Within r2SCAN, Cu (copper) (space group Fm-3m, cubic) (uniaxial tension along [111] superimposed on a constant hydrostatic tensile stress of 2 GPa, other stress components relaxed, stress and strain relative to the hydrostatic state) (remark: past the first instability in r2SCAN) is found to have a bond length d of the most stretched Cu–Cu pair at a tensile strain of 22.5% of 2.909 Å, a bond length d of the most stretched Cu–Cu pair at a tensile strain of 25% of 2.953 Å and a bond length d of the most stretched Cu–Cu pair at a tensile strain of 27.5% of 2.998 Å.
Within rev-vdW-DF2, the reaction MoOBr* → MoO* + Br* on Mo(111) is found to have a breaking Mo-Br bond distance at the TS of 3.47 Å, a rigid-slab imaginary frequency at the first-order saddle point, given as a positive number of 137 cm⁻¹, a transition-state net Bader charge of the adsorbate of -1.20 e and a ZPE(TS) − ZPE(reactant state) of -0.02 eV.
Within a mean-field microkinetic model on rev-vdW-DF2 (worse than guessing on published processes), thermal ALD of ruthenium on Ru(0001) with [RuCl2(CO)3]2 as the precursor, followed by CH3CH2I and then H2 (doses: 10 Pa for 2 s then 100 Pa for 10 s then 100 Pa for 10 s, with 5 s purges) (remark: this model missed its lab check; the model has no sink for the precursor's carbon, so any that stays limits growth; no sign that the precursor is stable) is found to have an upper bound of the ALD temperature window, 50–400 °C scan of 300 °C.
the reaction Rh(acac)2* + H* → Rh(acac)* + Hacac* on Si-terminated MnP-type RhSi(011) (axes b < a < c) (Hacac: acetylacetone (enol), acac: acetylacetonate) was studied in optB88-vdW//rev-vdW-DF2 (remark: this method puts whole depositions too far uphill), where its surface reaction energy ΔE, each adsorbate in its own cell equals -0.24 eV.
The band of the Si-N stretch of NH2 bonded to Si (mixed with the motion of the slab's own bonds; 2 modes per cell) at the reacting site before the step N-H* + HfCp(NMe2)3 → N-Hf(C5H5)(NMe2)2* + HNMe2 on β-Si3N4(0001) covered with NH2 (6.0 nm⁻²) and NH (6.0 nm⁻²) (supercell cross-section 1.5 nm²) was studied in PBEsol (remark: such values missed their lab check in r2SCAN+rVV10), where its harmonic band position averaged over modes with intensities as weights equals 827 cm⁻¹.
Within r2SCAN+rVV10, orthorhombic antipolar Hf0.5Zr0.5O2 (space group No. 61, Pbca) containing gallium on 12.5% and niobium on 12.5% of its cation sites (σ = 0, single SQS configuration, Hf12Zr12Ga4Nb4O64) (remark: not checked against measurements) is found to have an E − E_Pca2_1 of 14.6 meV per formula unit.
An O atom (bonded to 1 Ga and 2 Zn; 2.69 Å from the defect) at interstitial H (charge -1; as a hydroxyl; nearest metals Ga at 2.3 Å, Zn at 2.5 Å, Ga at 2.8 Å, Zn at 2.8 Å and Ga at 2.9 Å) in amorphous indium gallium zinc oxide with an atomic ratio of In:Ga:Zn = 1:3:2 was studied in LAK on r2SCAN geometries (remark: such values missed their lab check; a learned potential made the glass; metals trap two of the electrons, and in HSE06 such forms are almost never as stable as charge +1), where its ¹⁷O quadrupolar coupling constant C_Q equals 5.45 MHz.
Si-terminated HfSi(210) (lattice constants b < c < a) with adsorbed SiH3Cl was studied in detailed balance with unit sticking on r2SCAN+rVV10//rev-vdW-DF2 (remark: the same calculation in rev-vdW-DF2 missed its lab check on binding energies), where its base-10 logarithm of the desorption rate constant in s⁻¹ at 200 °C equals -0.4, its base-10 logarithm of the desorption rate constant in s⁻¹ at 300 °C equals 2.6 and its base-10 logarithm of the desorption rate constant in s⁻¹ at 400 °C equals 4.7.